First-principles data

Within DFT (PBEsol), the (001) surface of Nb3AlC [#63] is found to have a surface energy of 2.61 J/m2.

The (102) surface of LiPdCu [#99] was studied in r2SCAN meta-GGA, where its surface energy equals 1.29 J/m2.

The (001) surface of BaAl4S7 [#31] was studied in r2SCAN meta-GGA, where its surface energy equals 0.51 J/m2.

Within r2SCAN meta-GGA, the (130) surface of ordered Rb0.25Na0.75Li3SiO4 [#87] is found to have a surface energy of 1.00 J/m2.

Within r2SCAN+rVV10, the (001) surface of Ti5Bi [#11] is found to have a surface energy of 1.50 J/m2.

Within r2SCAN meta-GGA, the (10-12) surface of Nb2Mn3Ir [#194] is found to have a surface energy of 2.47 J/m2.

Within r2SCAN+rVV10, the (310) surface of La4Sb3 [I-43d] is found to have a surface energy of 1.03 J/m2.

The (101) surface of CaY2S2F4 [#139] was studied in r2SCAN meta-GGA, where its surface energy equals 0.75 J/m2.

The (100) surface of CuSbTe [#62] was studied in r2SCAN meta-GGA, where its surface energy equals 0.34 J/m2.

The (100) surface of AgMg3Al4(HPO4)4(PO4)4·8H2O [#1] was studied in r2SCAN meta-GGA (remark: may be polar), where its surface energy equals 0.64 J/m2.

The (110) surface of orthorhombic Ni4Nb2O9 [#60] was studied in r2SCAN+rVV10, where its surface energy equals 1.44 J/m2.

Within r2SCAN meta-GGA, the (121) surface of Sm3Cu4Sn4 [#71] is found to have a surface energy of 1.03 J/m2.